orthorhombic Sr3MnN3 (Cmcm, #63) was studied in r²SCAN, where its unit-cell parameter a equals 8.714 Å, its b equals 10.69 Å, its c equals 5.407 Å, its crystal density equals 4.746 g/cm^3 and its average nearest-neighbor distance equals 2.115 Å.